Computed values

According to r²SCAN+D3(BJ)-ATM, Ti3F6Br4Cl2 (space group C2/m) has a directionally averaged hole effective mass (harmonic mean) of 1.518 m0.
At the PBEsol level, Mg4AsBr5 (space group P-62m) shows a directionally averaged hole effective mass (harmonic mean) of 1.546 m0, an isotropic shear modulus μ (Hill approximation) of 9.20 GPa, a Hill Young's modulus E$_{H}$ of 24.96 GPa, a single-crystal elastic constant C11 of 38.07 GPa, a single-crystal elastic constant C12 of 32.38 GPa and a single-crystal elastic constant C13 of 11.99 GPa.
At the rSCAN level, monoclinic HfWO$_{5}$ (space group No. 6) shows a directionally averaged hole effective mass (harmonic mean) of 2.199 m0.
At the PBEsol level, Al2GaInSe2S4 (space group Pm) shows a directionally averaged hole effective mass (harmonic mean) of 0.712 m0 and a ΔH$_{mix}$ relative to InGaAl$_{2}$Se$_{6}$ (Pm) and InGaAl$_{2}$S$_{6}$ (Pm) of 7.963 meV per atom.
At the PBE+D3(BJ) level, monoclinic TeSe$_{11}$ (space group No. 5) shows a directionally averaged hole effective mass (harmonic mean) of 0.200 m0, an isotropic shear modulus μ (Hill approximation) of 19.17 GPa, a Hill Young's modulus E$_{H}$ of 47.15 GPa, a highest Γ-point phonon frequency of the simulation cell of 218.3 1/cm, a mixing energy relative to Te and Se in the P3121 structure of 2.759 meV per atom and a Hill-averaged Poisson ratio of 0.230.
According to PBE+D4, a freestanding sheet of monoclinic As$_{4}$S$_{3}$Se$_{3}$ (space group No. 8) (1-layer) has a directionally averaged hole effective mass (harmonic mean) of 0.422 m0.
According to PBE, monoclinic Be$_{2}$Zn$_{3}$S$_{2}$Te$_{3}$ (space group No. 8) has a directionally averaged hole effective mass (harmonic mean) of 0.276 m0.
At the PBE level, rhombohedral Pb$_{5}$S$_{4}$Te (space group No. 166) (remark: doubtful) shows a directionally averaged hole effective mass (harmonic mean) of 0.149 m0.
According to PBEsol, Zn2TeSe (space group Cm) has a directionally averaged hole effective mass (harmonic mean) of 0.192 m0, an isotropic shear modulus μ (Hill approximation) of 26.20 GPa, a Hill Young's modulus E$_{H}$ of 68.13 GPa and a highest Γ-point phonon frequency of the simulation cell of 212.6 1/cm.
At the PBEsol level, orthorhombic Mg$_{3}$ZnF$_{8}$ (space group No. 71) (remark: doubtful) shows a directionally averaged hole effective mass (harmonic mean) of 2.088 m0.
At the non-SCC DFTB+LJ (tight binding) level, a freestanding sheet of hexagonal BN (boron nitride) (space group No. 187) (1-layer) shows a directionally averaged hole effective mass (harmonic mean) of 0.650 m0.
At the vdW-DF-cx level, Cu3AgBr4 (space group P-43m) shows a directionally averaged hole effective mass (harmonic mean) of 0.605 m0, a highest Γ-point phonon frequency of the simulation cell of 169.1 1/cm and a ΔH$_{mix}$ relative to AgBr (F-43m) and CuBr (F-43m) of 7.234 meV per atom.